Computed values

According to HSE06, Ca2Mn3O8 in R-3m (remark: the magnetic order is undecided) has a magnetic moment of 0.69 Bohr magnetons per atom.
At the a learned potential, on a structure that the potential relaxed and DFT didn't level, Cu12Zn4Si3 in #220 shows a MLIP-relaxed volume (no DFT relaxation) of 12.37 A^3/atom, an energy of formation ΔE_f from a machine-learned interatomic potential at the geometry optimized with that potential rather than DFT of -0.006 eV per atom and a MLIP energy above competing phases (MLIP-relaxed structure, no DFT relaxation) of 82 meV/atom.
At the DD-r²SCANH with spin-orbit coupling level, BaSrB4C4 in #97 shows an excess of the smallest direct bandgap over the fundamental bandgap at the DD-r2SCANH level of 0.34 eV.
According to r2SCAN, ZnGeS2 in #156 has a D_calc of 4.06 g/cm^3, a signed distance to the hull of all other phases (positive above) of 118 meV/atom and an E_coh per atom of 3.34 eV per atom.